Simulation summary

GaAl3P3As [R3m], on the lattice of GaAl3P3Sb
functional: r2SCAN
bulk elastic modulus: 64 GPa

BeZn3S4 [P-43m]
functional: PET-MAD-S 1.6 (machine-learned potential)
bulk elastic modulus: 79 GPa

Cs2AuAs [Cmcm]
functional: SevenNet-0 (machine-learned potential)
bulk elastic modulus: 12 GPa

KIrSe2 [R-3m]
functional: PBEsol
bulk elastic modulus: 62 GPa

monoclinic intermetallic Au4Ag2In3 [No. 12]
functional: PET-OMAD-S (machine-learned potential)
bulk elastic modulus: 92 GPa

monoclinic potassium gold cadmium telluride (KAuCdTe2) [No. 13]
functional: PBEsol
bulk elastic modulus: 16 GPa

orthorhombic intermetallic Co2AgNi2Al5 [No. 38]
functional: PET-OMat-S (machine-learned potential)
bulk elastic modulus: 148 GPa

tetragonal intermetallic Ni5Au [No. 123]
functional: PBEsol
bulk elastic modulus: 214 GPa

trigonal intermetallic Nb2Au4Cd3 [No. 164], on the lattice of Zr2Au4Cd3
functional: r2SCAN
bulk elastic modulus: 96 GPa

tetragonal intermetallic MgZrPd2 [No. 107]
functional: EAM (force field)
bulk elastic modulus: 110 GPa

tetragonal intermetallic MgPd4Au4 [No. 139]
functional: EAM (force field)
bulk elastic modulus: 152 GPa

hexagonal Sc3IrCuNiAl3 [No. 189]
functional: PET-OMat-S (machine-learned potential)
bulk elastic modulus: 105 GPa

hexagonal magnesium zirconium sulfide (MgZrS2) [No. 194], on the lattice of MgZrSe2
functional: SOGGA11
bulk elastic modulus: 53 GPa

tetragonal intermetallic Mg4RuAg3 [No. 123]
functional: PBEsol
bulk elastic modulus: 83 GPa

trigonal rubidium gallium bismuth hydride (RbGaBiH) [No. 156]
functional: PBEsol
bulk elastic modulus: 23 GPa

tetragonal hafnium gallium carbide (Hf6Ga2C) [No. 123]
functional: PET-OMat-S (machine-learned potential)
bulk elastic modulus: 123 GPa

rhombohedral cesium iron fluoride (CsFeF6) [No. 166]
functional: SevenNet-0 (machine-learned potential)
bulk elastic modulus: 10 GPa

Cd2Au2AsSb [P3m1]
functional: MACE-MPA-0 (machine-learned potential)
bulk elastic modulus: 62 GPa

orthorhombic magnesium cadmium mercury sulfide (MgCdHgS3) [No. 20]
functional: PET-OMat-S (machine-learned potential)
bulk elastic modulus: 52 GPa

orthorhombic In3GaP3Sb [No. 38]
functional: r2SCAN
bulk elastic modulus: 64 GPa

tetragonal calcium metatantalate (CaTa2O6) [No. 123], on the lattice of SrTa2O6
functional: HSE06
bulk elastic modulus: 206 GPa

cubic titanium gallium selenide (Ti6Ga2Se) [No. 225]
functional: SG4
bulk elastic modulus: 114 GPa

tetragonal intermetallic Ti8Fe3Ag [No. 123]
functional: r2SCAN
bulk elastic modulus: 147 GPa

rhombohedral intermetallic MoNi3 [No. 166]
functional: r2SCAN
bulk elastic modulus: 214 GPa

tetragonal Sn4SSe2Te [No. 123], on the lattice of Pb4SSe2Te
functional: SG4
bulk elastic modulus: 38 GPa

cubic intermetallic TiCo4Ir [No. 216]
functional: PBEsol
bulk elastic modulus: 245 GPa

orthorhombic intermetallic HfCoGa2 [No. 63]
functional: PET-OMat-S (machine-learned potential)
bulk elastic modulus: 134 GPa

WCuAl [Imma]
functional: MACE-MPA-0 (machine-learned potential)
bulk elastic modulus: 216 GPa

hexagonal intermetallic Hf3Pt2PdAl3 [No. 189]
functional: PBEsol
bulk elastic modulus: 168 GPa

Co2Pd3Ni2 [R3m]
functional: SevenNet-l3i5 (machine-learned potential)
bulk elastic modulus: 191 GPa

cubic rubidium tantalum bromide (Rb2TaBr6) [No. 225], on the lattice of Cs2TaBr6
functional: PBEsol
bulk elastic modulus: 9 GPa

hexagonal platinum lead germanide (Pt2PbGe2) [No. 194]
functional: PET-MAD-S 1.6 (machine-learned potential)
bulk elastic modulus: 105 GPa